Formula, Space group, Case, Functional, Remark, Result
SFCl → SF + Cl (gas phase), -, -, ωB97M-V//ωB97X-D3(BJ), not checked against measurements, bond dissociation energy D_0 2.85 eV
cadmium-doped wurtzite ZnO (25% of cation sites), -, "(0001) film, +2% epitaxial strain, one Zn36Cd12O48 SQS supercell", r2SCAN+rVV10, -, CN_eff(Zn) 4.0; average bond length l_av of Zn 1.985 Å; CN_eff(Cd) 4.0; average bond length l_av of Cd 2.192 Å; CN_eff(O) 3.8; average bond length l_av of O 2.017 Å
"GaCl2(H2O)–AsH2 + H3O⁺(aq) (Ga–As acid hydrolysis, GaAs cluster model)", -, "microsolvated by 3 additional H2O, c(etchant) = 1 mol/L, bond hydrolysis", ωB97M-V/SMD//B3LYP-D4, "this method missed its lab check; the metal has fewer neighbors than in many solids, so may react far more easily than its film; the metal may hold too few waters; ωB97M-V's barriers on metals are below measured ones", maximum Gibbs energy rise from the reactants or any minimum to a later transition state at 25 °C 66.6 kJ/mol; base-10 logarithm of the per-bond Eyring rate in s⁻¹ at 25 °C and an etchant concentration of 1 mol L⁻¹ 1.1
"hydroxylated monoclinic HfO2(-111), with 2.3 terminal OH and 2.3 bridging OH per nm²", -, "C atom (in C4H10Al; bonded to 3 H and C; one of 2 alike) of the adsorbed product of the step O-H* + AlEt3 → O-AlEt2* + C2H6, coverage 0.76 per nm²", PBEsol ΔSCF on r2SCAN+rVV10 geometries, not checked against measurements; the product may have lower forms, C 1s BE shift from gas-phase Et3Al (reference atom: C bonded to 3 H and C) -0.85 eV
clean platinum (111) surface, -, "ordered monolayer of the thiol C11H24S (R-SH → RS* + ½ H2, R = undecyl), 4.28 molecules/nm², 2 per cell", optB88-vdW on rev-vdW-DF2 geometries, this kind of calculation missed its lab check; such changes were mostly too negative; noisy by about 0.05 eV, coating-induced work function change -2.25 eV
amorphous indium gallium zinc oxide with an atomic ratio of In:Ga:Zn = 3:2:1, -, "Zn atom (bonded to 5 O at 1.97 to 2.47 Å), quenched structure 2, no defects", HSE06 on r2SCAN geometries, such values missed their lab check; a learned potential made the glass, ⁶⁷Zn C_Q 14.1 MHz
gas-phase reaction TaCl2(NMe2)3 → TaCl2(NMe2)2 + NMe2, -, -, CCSD(T)//PBE0-D3(BJ), not checked against measurements, reaction enthalpy for bond cleavage at 298 K 297.1 kJ/mol
gaseous InMe2(SH), -, name: dimethyl(sulfanyl)indium, ωB97M-V//ωB97X-D3(BJ), -, S 3p weight in the hole orbital created by vertical ionization 93 %; In 5p weight in the hole orbital created by vertical ionization 6 %; root-mean-square orbital radius r_rms of the electron removed by vertical ionization 1.4 Å
CO adsorbed on amorphous Si3N4 with 4.3 NH2 and 4.3 NH per nm², -, "coverage 0.86 per nm², intact", r2SCAN+rVV10, "not checked against measurements; one small patch, and a learned potential made the glass; the surface is metastable, as it has a lower form; at best metastable, as a reacted form is lower in r2SCAN+rVV10", adsorption energy (negative if bound) -0.25 eV
low-density amorphous InGaZnO4 (5.24 g/cm³), -, "O atom (bonded to 2 In and 1 Zn; 3.18 Å from the defect) at interstitial H (charge -1; as H on metal; nearest metals Zn at 1.6 Å, Zn at 2.6 Å, Ga at 2.7 Å, Zn at 3.1 Å and In at 3.1 Å)", r²SCAN, "not checked against measurements; a learned potential made the glass; usually not the lowest form at this charge; without the cell's charged background, about 0.2 eV higher per unit of positive charge; with the core hole its sign may differ", initial-state O 1s core-level binding energy shift relative to the O average in the defect-free film -0.77 eV; initial-state ΔBE(O 1s) vs. the same atom without the defect -0.05 eV
amorphous indium gallium zinc oxide with an atomic ratio of In:Ga:Zn = 1:4:1, -, "O vacancy (charge +1; the missing O was bonded to 3 Ga; nearest metals Ga at 1.7 Å, Ga at 2.1 Å, Ga at 2.4 Å, Ga at 3.4 Å and In at 3.6 Å)", HSE06 on r2SCAN geometries, not checked against measurements; a learned potential made the glass; this form is never the stable one in HSE06, "rms width of the whole ESR spectrum from In, Ga and H hyperfine coupling 52.4 mT; rms width of the whole ESR spectrum from In, Ga and H hyperfine coupling with the dominant nucleus omitted 33.5 mT; spin delocalization (participation ratio, fraction of the ~170-atom cell) 0.044"
electron-impact dissociative attachment of AgCl(C2H4) gas forming Ag(C2H4) and Cl⁻, -, -, B2GP-PLYP-D3(BJ)//ωB97X-D3(BJ), not checked against measurements, thermochemical threshold at 0 K 0.65 eV
a-Al2O3 (7.2 OH/nm²), -, "trimethylaluminium adsorbed on a full inhibitor layer of acetic acid (bound by AcOH + OH* → C2H3O2* + H2O; 5.4 per nm²), cell footprint 1.11 nm²", optB88-vdW//r2SCAN+rVV10, not checked against measurements; one patch of a glass that a learned potential made; the reference layer relaxed to a lower form; the slab has a lower form, "adsorption energy of the intact molecule, negative when bound -1.30 eV"
4H-carborundum, "P63mc, hexagonal", "platinum interstitial, μ_tot(q = 0) = 0 μB, μ_tot(q = -1) = 1 μB", HISS, such values missed their lab check, "optical ionization energy (vertical) for electron detrapping from charge -1 1.36 eV; vertical luminescence energy for valence-band hole capture, initial defect charge -1 2.32 eV"
rutile stannic oxide, "P42/mnm, tetragonal", "silicon on the tin site, charge +1, spin 1/2, about C2v symmetry, nucleus: O with 1 Si at 2.13 Å and 2 Sn at 2.24 Å, with the most spin", HSE, -, ¹⁷O principal hyperfine coupling constant (smallest in magnitude) 76.3 MHz; intermediate-magnitude principal value of the ¹⁷O hyperfine tensor 76.7 MHz; ¹⁷O principal hyperfine coupling constant (largest in magnitude) -313 MHz; core-polarization contribution to the ¹⁷O isotropic hyperfine coupling constant 113 MHz
"trimethylsilylated α-cristobalite SiO2(101) (2.4 OSiMe3/nm², 2.4 OH/nm²)", -, "intact adsorbed AlMe2Cl, surface coverage 0.61 nm⁻²", r2SCAN on r2SCAN+rVV10 geometries, one of several forms of this termination, vacuum-level shift upon adsorption (vs. the adsorbate-free surface) 0.32 eV
substitutional Ti on Al sites at the Σ5 (310)[001] STGB in L1₂ Al3Sc, -, solute concentration per unit boundary area: 0.95 nm⁻², GGA-PBEsol, the functionals differ on the solute's moment, local magnetic moment on the Ti solute 0.00 Bohr magnetons
CHCCHCHCHO adsorbed on Mo(110), -, -, RPBE//rev-vdW-DF2, the same calculation in rev-vdW-DF2 missed its lab check on binding energies, "G_ads (harmonic), 10 Pa, 200 °C -2.84 eV; G_ads (harmonic), 10 Pa, 300 °C -2.50 eV; G_ads (harmonic), 10 Pa, 400 °C -2.17 eV"
gas-phase reaction SiF3N(CH3)2 → CH3NCH2 + SiHF3, -, -, r2SCAN+rVV10//PBE0-D3(BJ), not checked against measurements, enthalpy change for the reaction at 298 K 175.8 kJ/mol
non-crystalline silicon oxycarbide containing 9 atom % C but no H (simulation cell Si42C10O64), -, "one N2 molecule, at the migration bottleneck of one glass model, inside a ring with 12 Si, 1 C and 11 O members, centred 2.82 Å from the nearest atom before gas insertion, tightest contact 2.90 Å from guest N to host O", r2SCAN+rVV10, "not checked against measurements; the glass is a bond-switching model; for the intact gas, which may also react with the glass; the top is approximate, as no saddle converged", "permeation activation energy E_P (maximum along the most favorable pathway through the glass, measured from the free gas) -0.11 eV; percolation barrier for diffusion through the glass, measured from the deepest site 0.17 eV; change in the permeation barrier due to zero-point motion 0.03 eV"
B substituting for Si at the coincidence interface of tetragonal WSi2(110) with Si-terminated 3C-SiC(111), -, "one solute atom per 0.71 nm², matched at 4:9 surface cells, rotated by 0.2°, SiC strained by -1.7% and -2.5%", GGA-PBEsol, "not checked against measurements; an idealized interface, with no sites tried inside the SiC", solute segregation energy to the energetically preferred site from a substitutional site in bulk WSi2 (negative if bound) 0.24 eV
CCCHCHCHCC adsorbed on Ru(10-15), -, -, optB88-vdW//rev-vdW-DF2, the same calculation in rev-vdW-DF2 missed its lab check, formation energy relative to CH4(g) and H2(g) 6.83 eV
gas-phase abstraction Ni(dmap)2 + OH → Ni(CH3N(CH3)CH2C(CH3)O)(dmap) + H2O, -, dmap: 1-dimethylamino-2-propoxide, r2SCAN-D4//ωB97X-D3(BJ), the same calculation in ωB97M-V missed its lab check on transition metals' reaction enthalpies, molar reaction enthalpy Δ_rH at T = 298 K -132.9 kJ/mol
wurtzite gallium(III) nitride, -, "pair made of boron on the gallium site and boron on the gallium site, charge +1, spin 1/2, about C1 symmetry, nucleus: B with 4 N at 1.60 to 1.66 Å, part of the defect, 1.6 Å from the atom with the most spin", r2SCAN on HSE06 geometries, in a test radical the isotropic part was over 25% off the all-electron value, ¹¹B isotropic HFCC -26.1 MHz; ¹¹B anisotropic hyperfine constant b (A∥ = a + 2b) 2.51 MHz
O at the coincidence interface of Ru(0001) with bcc Ta(110), -, "one solute atom per 0.76 nm², matched at 6:5 surface cells, rotated by 19.5°, Ta strained by 0.2% and -1.8%", r²SCAN, "this method missed its lab check; an idealized interface, with no sites tried inside the Ta; the conductor would break within itself first", "Rice-Wang strengthening energy per solute atom (positive = strengthening, negative = embrittling), solute remaining on the Ta surface -1.64 eV; W_sep(segregated) − W_sep(clean), solute on the Ta free surface -0.35 J/m2"
gas-phase EI fragmentation pathway PH2F + e⁻ → PH2 + F⁺ + 2e⁻, -, -, r2SCAN-D4//ωB97X-D3(BJ), not checked against measurements, thermochemical threshold at 0 K 22.13 eV
single gas-phase pair of neutral Y and Lu atoms, -, "lowest state found, classical two-body scattering using the repulsive portion of V(R), COM collision energy", scalar-relativistic PBE0, not checked against measurements, MTCS at 100 eV 4.98 Å²; MTCS at 300 eV 3.19 Å²; MTCS at 1000 eV 1.81 Å²; MTCS at 3000 eV 1.01 Å²
Ga vacancy near the interface of amorphous SiO2 on amorphous InGaZnO4 (model 2), -, "in the amorphous InGaZnO4, 2.4 Å away from interface 1", TASK, one site in one model; a metastable level in HSE06; the defect moves or rebonds away from this site; includes a wider rearrangement of the stack; the same calculation in HSE06 missed its lab check, "trap energy E_T − E_V for the -1/-2 transition, with respect to the a-InGaZnO4 valence band 1.28 eV"
2-atom zinc cluster on the (110) surface of tungsten, -, non-reacted adsorption configuration, RPBE, the same calculation in r2SCAN+rVV10 missed its lab check, energy of the heaped or upright form less the flat-lying form 0.87 eV
wurtzite Zn0.67Mg0.33O with Be on 16.7% of the cation sites, -, "stress-free, one quasi-random Zn24Mg16Be8O48 cell, uniform polarization reversal through the layered hexagonal structure", DFT-LDA, the same calculation in r2SCAN+rVV10 missed its lab check; real films switch at far lower fields, "intrinsic coercive field from max. dE/dP along the path, forward switching 16.8 MV/cm; intrinsic switching field from the maximum slope of the energy path, backward 16.8 MV/cm"
gaseous ZrCl(OEt)⁻, -, anion of: chloro(ethoxo)zirconium, ωB97M-V//ωB97X-D3(BJ), -, spin multiplicity of the ground state 2
bare Ir(111), -, "N atom (bonded to 2 C and Hf, and to Ir of the surface; one of 2 alike) of intact adsorbed Hf(NMe2)4, coverage 0.98 per nm²", r2SCAN ΔSCF on r2SCAN+rVV10 geometries, not checked against measurements, "N 1s CLS (reference: N bonded to 2 C and Hf in gaseous Hf(NMe2)4, adsorbate-free surface WF added) 0.56 eV; N 1s XPS binding energy shift due to initial-state effects, relative to N attached to 2 C and Hf in TDMAH vapor, with the surface's pre-adsorption work function added 3.03 eV; final-state (screening) part of the N 1s shift (relative to N bonded to 2 C and Hf in gaseous Hf(NMe2)4, after adding the adsorbate-free surface's work function) -2.47 eV"